Simulation summary

| formula | symmetry | system | functional | remark | result |
|---|---|---|---|---|---|
| K | - | (001) film, about 8 Å thick, with Li for the outermost K | rSCAN | doubtful | near-Fermi-level density of states (DOS, window half-width ≈ 0.2 eV) 0.901 states/eV per atom |
| Li-Al compound Li₃Al₂ | - | (101̄1)-oriented film, slab thickness ca. 11 Å, Miller indices {411} in the underlying cubic lattice, Zn substitution at the outermost Li positions | PBEsol | - | near-Fermi-level density of states (DOS, window half-width ≈ 0.2 eV) 0.257 states/eV per atom |
| palladium platinum cobalt oxide (Pd₂PtCo₃O₆) | - | (100)-oriented film, approximately 13 Å thick, indexed in the ordered unit cell, with S on the outermost O sites | r²SCAN | - | near-Fermi-level density of states (DOS, window half-width ≈ 0.2 eV) 0.227 states/eV per atom |
| orthorhombic iron cobalt boride (FeCoB₂) | Amm2 | - | r²SCAN | - | near-Fermi-level density of states (DOS, window half-width ≈ 0.2 eV) 0.547 states/eV per atom; average band velocity magnitude at E_F 2.229 10⁵ m/s; spin polarization near the Fermi level -31.27 %; maximum local spin moment 1.555 Bohr magnetons |
| Rh | - | (111)-oriented film, t ≈ 9 Å, outermost Rh atoms replaced with Cu | PBE | - | near-Fermi-level density of states (DOS, window half-width ≈ 0.2 eV) 1.265 states/eV per atom |
| Pd | - | - | PBE | - | near-Fermi-level density of states (DOS, window half-width ≈ 0.2 eV) 2.114 states/eV per atom; average band velocity magnitude at E_F 2.983 10⁵ m/s |
| cubic Co-Ti compound CoTi | Pm3̄m | (110) facet, 8.3 Å thin film | r²SCAN | doubtful | near-Fermi-level density of states (DOS, window half-width ≈ 0.2 eV) 0.757 states/eV per atom |
| AlCu | R-3m | - | vdW-DF | - | near-Fermi-level density of states (DOS, window half-width ≈ 0.2 eV) 0.331 states/eV per atom |
| tetragonal tantalum silicide (Ta₂Si) | I4/mcm | (101) facet, 9.7 Å thin film | PBEsol | - | near-Fermi-level density of states (DOS, window half-width ≈ 0.2 eV) 0.834 states/eV per atom |
| Au-In compound AuIn₂ | - | (111)-oriented film, roughly 11 angstroms thick | LDA | - | near-Fermi-level density of states (DOS, window half-width ≈ 0.2 eV) 0.422 states/eV per atom |
| VO₂(R) | - | - | PBEsol | - | near-Fermi-level density of states (DOS, window half-width ≈ 0.2 eV) 0.507 states/eV per atom; spin polarization near the Fermi level 83.18 %; maximum local spin moment 0.802 Bohr magnetons |
| rock-salt TiC | Fm-3m | (001) surface, 10.7 Å film | r²SCAN+rVV10 | - | near-Fermi-level density of states (DOS, window half-width ≈ 0.2 eV) 0.133 states/eV per atom |